DFT results

DFT (PBEsol) gives the (11-23) face of MoB3 (No. 166) a surface energy σ of 2.99 J/m^2.

DFT (r2SCAN) gives SnCdAg2SeS3 (No. 8) a crystal density of 5.09 g cm⁻³, an E_hull (compound itself excluded from the hull) of 7 meV atom⁻¹ and a cohesive energy (E_coh) of 3.11 eV per atom.

r2SCAN+rVV10 predicts that the (001) face of SnPdSe2 (No. 12) has a work function φ of 4.27 eV.

DFT (r2SCAN) predicts that In4PdSr (No. 63) has a shear modulus μ of 28 GPa and an E of 73 GPa.